Formula & Symmetry & Case & Method & Remark & Result \\
\hline
rock-salt TiC (001) surface & Fm$\bar{3}$m & 17.2 Å thick film & PW91 & - & D(E) averaged from about 0.2 eV below to about 0.2 eV above E$_F$ 0.125 states/eV per atom \\
AlGaSc$_2$O$_6$ & R3 & V$_\text{O}$[0] defect (site 2 of 2), 40-atom simulation cell & revTPSS & - & calculated largest E$_g$ near the Fermi energy 2.866 eV; calculated electronic gap between occupied and empty levels 2.866 eV \\
TiNbN2 & I41/amd & Ta substituting for Nb, 25% Ta & WC & - & D(E) averaged from about 0.4 eV below to about 0.4 eV above E$_F$ 0.468 states/eV per atom \\
BiNaO$_2$ (001) surface & C2/c & 9.6 Å thick film & DFT-HSE06 & - & E$_{vac}$ − E$_{VBM}$ 5.28 eV \\
Sn$_3$SiC$_4$ & P3m1 & - & DFT-PBEsol & - & mass density 6.235 g/cm^3; mean NN distance 1.989 Å; a 3.067 Å; cell length c 14.13 Å; mean nearest-neighbour (NN) distance of carbon for a coordination number of 4 1.894 Å \\
GaIn$_2$ScN$_4$ (11$\bar{2}$0) surface & R$\bar{3}$m & 6.4 Å thick film & DFT-PBEsol & - & mean NN distance 2.057 Å; film thickness (nucleus to nucleus) 4.922 Å; shortest interatomic distance 1.916 Å \\
B$_3$NP$_2$ (100) surface & Imm2 & 9.0 Å thick film & DFT-r2SCAN & - & electron affinity 4.47 eV \\
SiO2 & P-1 & neutral O interstitial, 36-atom cell, O-rich & DFT (LDA) & doubtful: it includes the strain energy of another functional's geometry & defect formation enthalpy ΔH$_f$ 1.63 eV \\
TaAs (100) surface & I4$_1$md & 3.5 Å thick film & DFT-HSE06 & - & calculated min. direct gap 0.543 eV \\
SnSi2S3O3 & P1 & - & MACE-MPA-0 (machine-learned potential) & - & E$_f$ -1.40 eV/atom \\
Mo$_2$W (10$\bar{1}$0) surface & P$\bar{3}$m1 & 15.3 Å thick film & MACE-MPA-0 (machine-learned potential) & - & surface formation energy 3.11 J m-2 \\
wolframite-type TaInO$_4$ (010) surface & - & 11.6 Å thick film & DFT-PBEsol & - & surface formation energy 0.86 J m-2 \\
MoSi2-type FeAl2 & I4/mmm & (100) surface, 8.9 Å film & DFT-PBE & doubtful & E$_{vac}$ − E$_F$ 4.18 eV \\
BaTl2 & P63/mmc & - & PET-OMat-S (machine-learned potential) & - & E$_f$ -0.40 eV/atom \\
Sn$_2$Ni$_2$ZrHf & R3m & Ni$_\text{Sn}$[0] defect (site 1 of 2), 24-site supercell, all Δμ = 0 relative to the elemental phases & MACE-MPA-0 (machine-learned potential) & - & defect formation enthalpy ΔH$_f$ 2.48 eV \\
TaNbC2 & P4/mmm & N substituting for C (next to 4 Nb and 2 Ta), 1 in 16 & vdW-DF & - & D(E) averaged from about 0.4 eV below to about 0.4 eV above E$_F$ 0.329 states/eV per atom \\
TiSi & - & (010)-oriented slab, ~12 Å thick, outermost Ti replaced by Ta & SCAN & - & D(E) averaged from about 0.2 eV below to about 0.2 eV above E$_F$ 0.608 states/eV per atom \\
AgCa$_2$Ge & Amm2 & - & PET-OMAD-S (machine-learned potential) & - & Hill-averaged shear modulus G$_H$ 18.31 GPa; E$_{Hill}$ 47.42 GPa; Poisson's ratio from the Hill-averaged bulk and shear moduli 0.295; isotropic aggregate V$_P$ 3.803 km/s; polycrystalline transverse sound velocity 2.051 km/s; Debye temperature Θ$_D$ from the average sound velocity 233.5 K \\
Ga$_3$As$_2$PO$_{12}$ & C2 & - & SCAN & doubtful: it includes the strain energy of another functional's geometry & mixing enthalpy with respect to P3121 GaPO$_4$ and P3121 GaAsO$_4$ 1.104 meV/atom \\
MnHgSeTe & P3m1 & (11-20) surface, 4.4 Å film & SevenNet-0 (machine-learned potential) & not the ground state & surface formation energy 0.18 J m-2 \\
SnHgCO & R3m & - & DFT-r2SCAN & - & calculated electronic gap between occupied and empty levels 0.000 eV \\
NiAs-type CuSn (10$\bar{1}$0) surface & - & 7.1 Å thick film & DFT (LDA) & doubtful & E$_{vac}$ − E$_F$ 4.28 eV \\
Sn$_2$Si$_2$S$_2$TeSe$_5$ & - & 2D slab & DFT-PBE & - & calculated energy gap 0.00 eV \\
BiSb$_3$Te$_6$ & Cm & 2D slab, 2 layers thick & PBE+D3(BJ) & - & mean NN distance 3.027 Å; z$_{max}$ − z$_{min}$ of the atomic positions 17.52 Å; average layer spacing d$_{avg}$ 10.07 Å \\
KCsBr$_2$ & - & (11$\bar{2}$0)-oriented slab, with a thickness of about 7 Å & DFT-PBEsol & - & a 8.154 Å; cell parameter along the b axis 8.375 Å; mean NN distance 3.227 Å; z$_{max}$ − z$_{min}$ of the atomic positions 4.903 Å \\
cubic perovskite CsCaF3 & Pm-3m & neutral Ca vacancy, 35-atom cell, from the pure elements & SevenNet-l3i5 (machine-learned potential) & - & defect formation enthalpy ΔH$_f$ 12.19 eV \\
PtGe$_2$ & Pnnm & Ga$_\text{Ge}$ defect, 6.25% Ga-doped, under +1% (100) epitaxial strain & DFT-PBE & - & D(E) averaged from about 0.4 eV below to about 0.4 eV above E$_F$ 0.424 states/eV per atom \\
MoGe$_2$ (100) surface & Pnma & 6.3 Å thick film & DFT (LDA) & - & E$_{vac}$ − E$_F$ 4.93 eV \\
SiC$_2$O$_6$ & C222 & - & DFT-PBEsol & - & E$_f$ -1.42 eV/atom \\
monoclinic NaOH & P21/m & - & HSE06@PBE & - & calculated energy gap 4.88 eV \\
CuRuBC & Amm2 & - & rev-vdW-DF2 & doubtful: it includes the strain energy of another functional's geometry & E$_f$ 0.43 eV/atom \\
Co$_3$V (100) surface & I4/mmm & 6.9 Å thick film & rev-vdW-DF2 & doubtful: it includes the strain energy of another functional's geometry & surface formation energy 3.20 J m-2 \\